First-principles data

With HSE06, we obtain for an oxygen vacancy in a stack of (010)-oriented monoclinic HfO<sub>2</sub> between two W(110) electrodes (4.4 Å from the electrode's outer plane at interface 2, in the monoclinic HfO2, at a site bonded to 3 Hf, 9.4×10¹³ per cm²) (remark: one site in one model; only metastable here; another form of the defect shifts it differently; only its sign was checked against measurements) a shift of the electron barrier (positive if the effective work function rises) of -0.48 eV.